Computed values

Within rev-vdW-DF2, the V_Ag^0 defect in SrAgSi in P6_3/mmc, hexagonal (24-atom cell, from the pure elements) (remark: doubtful: it includes the strain energy of another functional's geometry) is found to have a defect formation energy of 1.43 eV.
Within r²SCAN, the V_B^0 defect (next to 3 Fe and 6 Ni) in FeNiB in Pmma, orthorhombic (36-atom cell, from the pure elements) is found to have a defect formation energy of 1.36 eV.
The V_Au^0 defect (site 5 of 5) in La2Au7Al3 in P2/m, monoclinic (24-atom cell, from the pure elements) was studied in GGA-PBEsol, where its defect formation energy equals 1.27 eV.
The V_Y^0 defect (next to 4 Bi and 2 Sb) in Y4SbBi3 in P2/c, monoclinic (32-atom cell, from the pure elements) was studied in r2SCAN+D3(BJ)-ATM, where its defect formation energy equals 4.76 eV.
The V_Ti^0 defect in ZrTi2N in Cmmm, orthorhombic (36-atom cell, from the pure elements) was studied in HSE06 (remark: doubtful: it includes the strain energy of another functional's geometry), where its defect formation energy equals 4.22 eV.
Within optPBE-vdW, the V_S^0 defect (site 1 of 4) in Ti2WMoS8 in Imm2, orthorhombic (24-atom cell, from the pure elements) (remark: doubtful: it includes the strain energy of another functional's geometry) is found to have a defect formation energy of 3.30 eV.
The B_i^0 defect in La2RhGe in Amm2, orthorhombic (24-atom cell, from the pure elements) was studied in r2SCAN+SOC (remark: doubtful: it includes the strain energy of another functional's geometry), where its defect formation energy equals -0.04 eV.
Within PET-OMat-S (machine-learned potential), the V_Ba^0 defect in BaNi3Zn2 in P6/mmm, hexagonal (36-atom cell, from the pure elements) is found to have a defect formation energy of 1.14 eV.